Computed values

Q: What does optB86b-vdW give for La3YLu2Se3S3 [#8] (remark: doubtful: it includes the strain energy of another functional's geometry)?
A: The energy of mixing from LaYSeS and LaLuSeS in the R3m structure is 1.216 meV/atom.